Simulation summary

| Formula | Space group | System | Theory | Remark | ⁴⁷Ti quadrupolar coupling constant [MHz] |
|---|---|---|---|---|---|
| rutile titanium dioxide | P4₂/mnm | vacancy on the oxygen sublattice paired with aluminum substituting for titanium (VO–AlTi), charge 0, spin 1/2, about C1 symmetry, nucleus: Ti with 6 O at 1.86 to 2.04 Å, 2.8 Å from the atom with the most spin | PBEsol on HSE06 geometries | not checked against measurements | 26.6 |